DFT results

Ca on La's site next to a vacancy of O in rhombohedral LaAlO3 [R-3c] (charge +1, atom: O with 2 Al at 1.85 to 1.95 Å, 3 La at 2.63 to 2.82 Å and 1 Ca at 2.65 Å, 2.5 Å from the defect) was studied in PBEsol ΔSCF on r2SCAN geometries (remark: such values missed their lab check), where its core-level O 1s binding-energy shift (relative to the perfect crystal) equals 0.21 eV.
An O atom (bonded to 2 Si at 1.63 to 1.64 Å with an angle of 157°; 2.2 Å from the defect's centre; 3.5 Å into the amorphous SiO2 from the interface) at an O vacancy (charge 0; 2.6 Å into the amorphous SiO2 from the interface) in a stack of SiO2/4H-SiC(1-100) was studied in PBEsol ΔSCF on HSE06 geometries (remark: atoms' shifts narrowly missed their lab check; one small model of the interface), where its core-level O 1s binding-energy shift (relative to the same atom without the defect) equals -0.22 eV, its initial-state part of the O 1s shift (relative to the same atom without the defect) equals 0.05 eV and its final-state (screening) part of the O 1s shift (relative to the same atom without the defect) equals -0.27 eV.
An O atom (in C4H12NO3Si; bonded to H and O; accepting an H bond from O, donating an H bond to O) of the adsorbed product of the step O-SiH2(NHtBu)* + O3 → O-SiH(NHtBu)(OOOH)* (earlier: SiH2(NHtBu)2 binds at O-H and loses NHtBu as tBuNH2) on α-cristobalite SiO2(101) with 4.9 single silanols per nm² (coverage 0.61 per nm²) was studied in PBEsol ΔSCF on r2SCAN+rVV10 geometries (remark: not checked against measurements; the product may have lower forms; less sure, as electrons probably drifted into a level that the hole pulls down), where its core-level O 1s binding-energy shift (relative to O bonded to O in gaseous O3) equals -2.35 eV.
Within r2SCAN ΔSCF, an O atom (neighbours Ga at 1.86 Å (which has 5 O), Zn at 2.05 Å (4 O), In at 2.14 Å (5 O), In at 2.30 Å (6 O); 2.92 Å from the defect) at an O vacancy holding two H (charge 0; as two H on metals; the missing O was bonded to 2 In and 2 Ga; nearest metals Ga at 1.6 Å, Ga at 1.9 Å, In at 2.9 Å, In at 3.4 Å and In at 3.5 Å) in non-crystalline In–Ga–Zn oxide with [In]:[Ga]:[Zn] = 3:2:1 (remark: not checked against measurements; a learned potential made the glass; includes a lasting rearrangement of the glass) is found to have a core-level O 1s binding-energy shift (relative to its element's mean in the defect-free film) of 1.00 eV.
Within HSE06 ΔSCF on r2SCAN geometries, an O atom (neighbours Ga at 1.80 Å (which has 4 O), Ga at 1.84 Å (4 O), Zn at 2.30 Å (3 O); 3.47 Å from the defect) at an O vacancy holding one H (charge -1; as H on metal; the missing O was bonded to 1 Ga and 3 Zn; nearest metals Zn at 1.7 Å, Ga at 1.7 Å, Zn at 1.8 Å, Zn at 2.1 Å and Zn at 3.7 Å) in amorphous Ga-Zn-O with Ga:Zn = 1:1 (remark: not checked against measurements; a learned potential made the glass; it may ionize in a larger cell; metals trap two of the electrons; without the cell's charged background, about 0.2 eV higher per unit of positive charge) is found to have a core-level O 1s binding-energy shift (relative to its element's mean in the defect-free film) of -0.39 eV.
An O atom (neighbours Zn at 1.95 Å (which has 4 O), In at 2.10 Å (5 O), In at 2.16 Å (6 O), In at 2.28 Å (6 O)) in amorphous In-Zn-O with In:Zn = 2:1 (defect-free, melt-quenched sample 3) was studied in LAK ΔSCF on r2SCAN geometries (remark: not checked against measurements; a learned potential made the glass), where its core-level O 1s binding-energy shift (relative to its element's mean in the defect-free film) equals 0.33 eV.
An O atom (bonded to 3 Zr at 2.09 to 2.21 Å; 2.5 Å from the defect's centre; 2.7 Å into the amorphous ZrO2 from the interface) at an O vacancy (charge -2; 4.2 Å into the amorphous ZrO2 from the interface) in a stack of bilayer of a-ZrO2 on top of a-Al2O3 was studied in HSE06 ΔSCF (remark: atoms' shifts narrowly missed their lab check; one small model of the interface), where its core-level O 1s binding-energy shift (relative to the mean line inside the amorphous ZrO2 without the defect) equals -0.64 eV.
An O atom (bonded to 2 Si at 1.64 Å with an angle of 138°; 2.5 Å from the defect's centre; 0.1 Å into the Si0.75Ge0.25 from the Si0.75Ge0.25/SiO2 interface at the channel's lower face) at interstitial H (charge 0; spin moment 1 μB; 1.4 Å into the amorphous SiO2 from the Si0.75Ge0.25/SiO2 interface at the channel's lower face) in a stack of HfO2/SiO2 on Si0.75Ge0.25(001) strained to Si was studied in HSE06 ΔSCF (remark: atoms' shifts narrowly missed their lab check; one small model of the interface; the alloy is an ordered stand-in; the mean of any spin-split line; includes this model's interface dipole), where its core-level O 1s binding-energy shift (relative to the mean line inside the amorphous SiO2 on the channel's upper face without the defect) equals -1.14 eV.
An O atom (bonded to 3 Hf at 2.05 to 2.43 Å; 4.3 Å into the amorphous HfO2 from the interface) in a stack of bilayer of a-HfO2 on top of a-InGaZn4O7 was studied in r2SCAN ΔSCF on HSE06 geometries (remark: atoms' shifts narrowly missed their lab check; one small model of the interface), where its core-level O 1s binding-energy shift (relative to the mean line inside the amorphous HfO2) equals -0.32 eV.
Within LAK ΔSCF on r2SCAN geometries, an O atom (neighbours Ga at 1.83 Å (which has 4 O), Ga at 1.84 Å (4 O), Ga at 1.95 Å (5 O)) in amorphous In-Ga-O with In:Ga = 1:5 (defect-free, melt-quenched sample 7) (remark: not checked against measurements; a learned potential made the glass) is found to have a core-level O 1s binding-energy shift (relative to its element's mean in the defect-free film) of 0.49 eV.
Within HSE06 ΔSCF on r2SCAN+rVV10 geometries, an O atom (in CH3O; bonded to C, and to Ti of the surface; accepting an H bond from O) of the adsorbed product of the step OH* + MeOH → OMe* + H2O on anatase TiO2(001) hydroxylated to 4.7 terminal OH groups/nm² (surface concentration Γ = 0.78 nm⁻²) (remark: not checked against measurements; the real surface's full reconstruction is left out; the product may have lower forms) is found to have a core-level O 1s binding-energy shift (relative to O bonded to H and C in gaseous MeOH) of -2.10 eV.
A Ga–Ti defect pair (Ga_Hf–Ti_Hf) in Hf1 O4 Zr1 [Pc] (polar orthorhombic phase, Hf and Zr in alternate (001) planes, charge -1, atom: O with 1 Ti at 1.80 Å, 1 Zr at 2.19 Å and 1 Ga at 2.35 Å, 1.8 Å from the defect) was studied in PBEsol ΔSCF on r2SCAN geometries (remark: such values missed their lab check), where its core-level O 1s binding-energy shift (relative to the same site in the perfect crystal) equals -0.29 eV and its core-level O 1s binding-energy shift (relative to the mean over O's sites in the perfect crystal) equals -0.52 eV.
Within r2SCAN ΔSCF, an O atom (bonded to 1 Al at 1.78 Å, 2 Mo at 2.02 to 2.15 Å and 1 La at 2.35 Å; bonded to the added La; 1.4 Å outside the electrode's outer plane) at La on Mo's site (0.6 Å outside the electrode's outer plane) in a stack of amorphous Al2O3 layer between (110)-oriented molybdenum electrodes with an additional 6.2 oxygen atoms per square nanometre (remark: atoms' shifts narrowly missed their lab check; one small model of the interface; the stack has a lower, rebuilt form) is found to have a core-level O 1s binding-energy shift (relative to the same atom without the defect) of -0.07 eV.
Within HSE06 ΔSCF on HSE06+D3(BJ) geometries, an O atom (bonded to 1 O at 1.44 Å and 1 Hf at 2.02 Å with an angle of 107°; 0.0 Å from the defect's centre; 2.5 Å into the amorphous HfO2 from the interface) at an O dangling bond (backed by one Hf) (charge +1; 2.5 Å into the amorphous HfO2 from the interface) in a stack of HfO2 (amorphous) on WS2 (monolayer) (remark: atoms' shifts narrowly missed their lab check; one small model of the interface; atoms move off their sites) is found to have a core-level O 1s binding-energy shift (relative to the same atom without the defect) of 1.78 eV.
An O atom (neighbours Ga at 1.90 Å (which has 4 O), Ga at 1.90 Å (4 O), Zn at 2.00 Å (4 O), Zn at 2.15 Å (4 O)) in non-crystalline In–Ga–Zn oxide with [In]:[Ga]:[Zn] = 2:3:1 (defect-free, melt-quenched sample 8) was studied in HSE06 ΔSCF on r2SCAN geometries (remark: not checked against measurements; a learned potential made the glass), where its core-level O 1s binding-energy shift (relative to its element's mean in the defect-free film) equals 0.87 eV.
Within PBEsol ΔSCF on r2SCAN+rVV10 geometries, a surface O atom (bonded to Mo of the adsorbate; 3.6 Å above the adsorbate-free surface's top heavy atom) beside reacted MoF6 (split into F5MoO (with O from the slab, on La) and F (on La)) on bare hexagonal La2O3(0001) (coverage 0.83 per nm²) (remark: its lab check passed, but had no case like this; the substrate's O line converged slowly; other products may be lower; a little less sure, as it converged slowly) is found to have a core-level O 1s binding-energy shift (relative to the substrate's own line) of 3.30 eV.
Within LAK ΔSCF on r2SCAN geometries, an O atom (neighbours Ga at 1.85 Å (which has 5 O), In at 2.11 Å (6 O), In at 2.21 Å (7 O), In at 2.26 Å (5 O)) in amorphous In-Ga-O with In:Ga = 3:1 (defect-free, melt-quenched sample 8) (remark: not checked against measurements; a learned potential made the glass) is found to have a core-level O 1s binding-energy shift (relative to its element's mean in the defect-free film) of 0.26 eV.
An O atom (bonded to N of the surface) of reacted O3 (split into H2NO (with NH2 from the slab, with no bond to the surface) and O2 (on Ga)) on (NH2 + H)/GaN(10-10) (one Ga-NH2 bond per top Ga, one N-H bond per top N) (surface concentration Γ = 1.01 nm⁻²) was studied in r2SCAN ΔSCF on r2SCAN+rVV10 geometries (remark: not checked against measurements; other products may be lower; less sure, as electrons probably drifted into a level that the hole pulls down), where its core-level O 1s binding-energy shift (relative to O bonded to O in gaseous O3) equals -4.73 eV and its final-state (screening) part of the O 1s shift (relative to O bonded to O in gaseous O3) equals -2.93 eV.
Within LAK ΔSCF on r2SCAN geometries, an O atom (neighbours Ga at 1.85 Å (which has 4 O), Ga at 1.91 Å (5 O), Ga at 1.96 Å (5 O); 2.31 Å from the defect) at an O vacancy (charge +2; the missing O was bonded to 4 Ga; nearest metals Ga at 2.1 Å, Ga at 2.2 Å, Ga at 2.3 Å, Ga at 2.5 Å and Ga at 3.4 Å) in amorphous Ga2O3 (remark: not checked against measurements; a learned potential made the glass; without the cell's charged background, about 0.2 eV higher per unit of positive charge) is found to have a core-level O 1s binding-energy shift (relative to its element's mean in the defect-free film) of 0.68 eV.
An O–P defect pair (O_P–P_In) in cubic InP [F-43m] (charge +1, atom: O with 3 In at 2.17 Å, part of the defect) was studied in PBEsol ΔSCF on r2SCAN geometries (remark: such values missed their lab check; one k-point can split like atoms by about 0.3 eV), where its core-level O 1s binding-energy shift (relative to O on P's site at charge +1) equals -0.68 eV.
Within r2SCAN ΔSCF on HSE06 geometries, an O atom (bonded to 1 Si at 1.61 Å and 1 Ga at 1.83 Å with an angle of 155°; 3.0 Å from the defect's centre; 1.0 Å into the amorphous SiO2 from the interface at the Ga face (0001) of GaN) at a Ga dangling bond (backed by three N) with added Cl (charge 0; 0.1 Å into the amorphous SiO2 from the interface at the Ga face (0001) of GaN) in a stack of SiO2 on the polar faces of GaN (remark: atoms' shifts narrowly missed their lab check; one small model of the interface) is found to have a core-level O 1s binding-energy shift (relative to the mean line inside the amorphous SiO2 without the defect) of -1.37 eV.
An O atom (of a hydroxyl; neighbours In at 2.10 Å (which has 6 O), In at 2.26 Å (6 O), In at 2.32 Å (5 O); H at 0.975 Å; 0.98 Å from the defect) at two interstitial H from a split H2 (charge 0; as one H on metal and a hydroxyl; the metals nearest to either H are In at 1.9 Å, In at 2.0 Å, In at 2.5 Å, In at 2.6 Å and In at 2.7 Å) in non-crystalline In–Ga–Zn oxide with [In]:[Ga]:[Zn] = 10:1:1 was studied in HSE06 ΔSCF on r2SCAN geometries (remark: a learned potential made the glass), where its core-level O 1s binding-energy shift (relative to its element's mean in the defect-free film) equals 1.73 eV.
Within HSE06 ΔSCF on r2SCAN+rVV10 geometries, an O atom (in C2H5O; bonded to C, and to C of the surface) of reacted EtOH (split into C2H5O (on C) and H (on C)) on bare diamond(100) with an (2×1) reconstruction of symmetric dimers (surface concentration Γ = 0.99 nm⁻²) (remark: not checked against measurements; other products may be lower) is found to have a core-level O 1s binding-energy shift (relative to O bonded to H and C in gaseous EtOH) of -0.91 eV.
An O atom (neighbours Ga at 1.82 Å (which has 4 O), In at 2.08 Å (6 O), In at 2.13 Å (5 O)) in non-crystalline In–Ga–Zn oxide with [In]:[Ga]:[Zn] = 3:1:1 (defect-free, melt-quenched sample 6) was studied in HSE06 ΔSCF on r2SCAN geometries (remark: not checked against measurements; a learned potential made the glass), where its core-level O 1s binding-energy shift (relative to its element's mean in the defect-free film) equals -0.05 eV.
Within RPBE ΔSCF on r2SCAN+rVV10 geometries, an O atom (bonded to C and Ti, and to Cu of the surface; one of 2 alike) of intact adsorbed Ti(OMe)4 on clean (111) surface of copper (surface concentration Γ = 1.14 nm⁻²) (remark: not checked against measurements) is found to have a core-level O 1s binding-energy shift (relative to O bonded to C and Ti in gaseous Ti(OMe)4, after adding the adsorbate-free surface's work function) of -0.58 eV.
An O atom (of a hydroxyl; neighbours Zn at 2.04 Å (which has 4 O), Zn at 2.11 Å (5 O), Zn at 2.14 Å (4 O); H at 0.974 Å; 0.97 Å from the defect) at interstitial H (charge -1; as a hydroxyl; nearest metals Zn at 2.4 Å, Zn at 2.5 Å, Zn at 2.6 Å, Zn at 2.8 Å and In at 3.3 Å) in amorphous In-Zn-O with In:Zn = 1:1 was studied in LAK ΔSCF on r2SCAN geometries (remark: a learned potential made the glass; it may ionize in a larger cell; metals trap two of the electrons, and in HSE06 such forms are almost never as stable as charge +1; without the cell's charged background, about 0.2 eV higher per unit of positive charge), where its core-level O 1s binding-energy shift (relative to its element's mean in the defect-free film) equals 1.05 eV.
An O atom (bonded to C and Si) of intact adsorbed Si(nPr)(OMe)3 on Ru(0001), with a quarter layer of O in hcp hollows (2×2) (coverage 0.57 per nm²) was studied in RPBE ΔSCF on r2SCAN+rVV10 geometries (remark: not checked against measurements), where its core-level O 1s binding-energy shift (relative to O bonded to C and Si in gaseous Si(nPr)(OMe)3, after adding the adsorbate-free surface's work function) equals 0.05 eV.
Within LAK ΔSCF on r2SCAN geometries, an O atom (neighbours Zn at 1.99 Å (which has 5 O), Zn at 2.05 Å (4 O), In at 2.06 Å (4 O), Zn at 2.07 Å (5 O); 2.98 Å from the defect) at an O vacancy holding one H (charge +1; as H on metal; the missing O was bonded to 2 In and 2 Zn; nearest metals Zn at 1.9 Å, In at 2.3 Å, Zn at 2.6 Å, In at 2.7 Å and Zn at 3.1 Å) in amorphous In-Zn-O with In:Zn = 1:2 (remark: not checked against measurements; a learned potential made the glass; without the cell's charged background, about 0.2 eV higher per unit of positive charge) is found to have a core-level O 1s binding-energy shift (relative to its element's mean in the defect-free film) of 0.16 eV.
Within LAK ΔSCF on r2SCAN geometries, the O atom (of those within 4 Å) whose 1s level changes most at an O vacancy holding one H (charge -1; with two electrons trapped on metals) in low-density non-crystalline InGaZnO4 (mass density 5.53 g/cm³) (remark: not checked against measurements; a learned potential made the glass; without the cell's charged background, about 0.2 eV higher per unit of positive charge; some sites may ionize in a larger cell; some sites aren't minima in HSE06; some sites include a lasting rearrangement of the glass; most sites are probably less stable than at charge +1) is found to have a core-level O 1s binding-energy shift (relative to its element's mean in the defect-free film, mean over 29 sites) of -0.31 eV, a core-level O 1s binding-energy shift (relative to its element's mean in the defect-free film, lowest of 29 sites) of -1.28 eV, a core-level O 1s binding-energy shift (relative to its element's mean in the defect-free film, highest of 29 sites) of 0.92 eV and a core-level O 1s binding-energy shift (relative to its element's mean in the defect-free film, mean over the 3 sites where it's bonded to 2 In and 2 Zn) of -0.57 eV.
Within LAK ΔSCF on r2SCAN geometries, an O atom (neighbours Ga at 1.84 Å (which has 4 O), Zn at 1.93 Å (4 O), In at 2.15 Å (5 O)) in non-crystalline In–Ga–Zn oxide with [In]:[Ga]:[Zn] = 1:3:2 (defect-free, melt-quenched sample 6) (remark: not checked against measurements; a learned potential made the glass) is found to have a core-level O 1s binding-energy shift (relative to its element's mean in the defect-free film) of -0.44 eV.
An O atom (bonded to 1 H at 0.96 Å and 3 Hf at 2.18 to 2.25 Å; bonded to the added H; 5.9 Å into the monoclinic HfO2 from the interface) at interstitial H (charge +1; 5.6 Å into the monoclinic HfO2 from the interface) in a stack of m-HfO2(001) on a-SiO2 was studied in HSE06 ΔSCF (remark: atoms' shifts narrowly missed their lab check; one small model of the interface), where its core-level O 1s binding-energy shift (relative to the mean line inside the monoclinic HfO2 without the defect) equals 2.34 eV.
An O atom (bonded to 2 H, and to Hf of the surface; donating an H bond to O) of intact adsorbed H2O on fluorinated monoclinic HfO2(001), with 7.6 bridging F per nm² (coverage 0.95 per nm²) was studied in r2SCAN ΔSCF on r2SCAN+rVV10 geometries (remark: not checked against measurements; one of several forms of this termination; the surface is metastable, as it has a lower form), where its core-level O 1s binding-energy shift (relative to O bonded to 2 H in gaseous H2O) equals 0.15 eV, its initial-state part of the O 1s shift (relative to O bonded to 2 H in gaseous H2O) equals 2.31 eV and its final-state (screening) part of the O 1s shift (relative to O bonded to 2 H in gaseous H2O) equals -2.16 eV.